DFT results

| formula | symmetry | case | functional | result |
|---|---|---|---|---|
| beta-indium monoselenide | - | Cu at an interstitial site (Cu_i) | the study of a defect (r²SCAN+rVV10, against HSE06's band edges) | defect formation enthalpy at mid-gap EF under the growth conditions most favourable to the defect 1.14 eV; energy to form the interstitial from its elemental reservoir at a mid-gap Fermi level 1.14 eV |
| Mg31TlGe16 | I-43m | - | r2SCAN | enthalpy of formation -0.32 eV per atom |
| CeVN2 | Pmmn | neutral N monovacancy (v_N), at the N-rich extreme | r2SCAN | defect formation enthalpy ΔHf 2.49 eV |
| TmCoSi2 | Cmcm | - | r2SCAN | enthalpy of formation -0.75 eV per atom |